DFT results

CaAg₂Se₂ in P3̄m1, Zn-on-Ag substitution, 1 in 12 by r2SCAN-L (remark: doubtful: it includes the strain energy of another functional's geometry) -> substitution energy E_sub 0.72 eV
15R-SiC, O-on-C substitution (site 2 of 5), 1 in 35 by r2SCAN+D4 -> substitution energy E_sub 0.62 eV
NaCl-type RuH, Fe-on-Ru substitution, 1 in 16 by DFT-LDA (remark: doubtful: it includes the strain energy of another functional's geometry) -> substitution energy E_sub -0.07 eV
Ca2RhPdN in P4/mmm, C substituting for N, 1 in 6 by DFT (PBEsol) -> substitution energy E_sub 1.77 eV
TaNb2Ge2 in P4/mbm, As substituting for Ge, 1 in 12 by HSE06 hybrid DFT -> substitution energy E_sub 0.19 eV
MgCu₂SiSe₄ in Pmn2₁, W-on-Si substitution, 1 in 4 by r2SCAN meta-GGA -> substitution energy E_sub 2.08 eV
Sc2InAl3N6 in P-3m1, Ge substituting for Al (site 2 of 2), 1 in 12 by PET-OMAD-S (machine-learned potential) -> substitution energy E_sub 2.94 eV
cubic SnTe, Mn-on-Sn substitution, 1 in 16 by MACE-MPA-0 (machine-learned potential) -> substitution energy E_sub 0.55 eV